First-principles data

compound & space group & system & functional & remark & isotropic hyperfine parameter a(⁶⁹Ga) [MHz] & b(⁶⁹Ga) (axial hf term, A∥ = a + 2b) [MHz] \\
\hline
hexagonal GaN & - & N-on-Ga antisite defect, charge -1, spin 1/2, about Cs symmetry, nucleus: Ga with 4 N at 1.86 to 1.97 Å, 3.45 Å from the atom with the most spin & PBEsol on HSE06 geometries & the isotropic part lacks core polarization & -12.4 & 0.97 \\
InGaZnO$_4$ & P2/m & Zn-on-In antisite defect, Ga and Zn ordered in rows, charge 0, spin 1/2, on the In site with 6 O at a mean 2.19 Å, about C2h symmetry, nucleus: Ga with 5 O at 1.87 to 2.17 Å, 3.89 Å from the atom with the most spin, mean of 2 alike & r2SCAN on HSE06 geometries & the isotropic part lacks core polarization; in a test radical the isotropic part was over 25% off the all-electron value & -6.99 & -0.08 \\
monoclinic Ga$_2$O$_3$ & - & Ga-site vacancy, charge +2, spin 3/2, on the Ga site with 4 O at a mean 1.84 Å, about C1 symmetry, nucleus: Ga with 6 O at 1.85 to 2.22 Å, part of the defect, 3.5 Å from the atom with the most spin & DD-PBE0 on HSE06 geometries & a lower, rearranged state exists; the state is in doubt; the ground state is unsure; the isotropic part lacks core polarization & -40.4 & -0.93 \\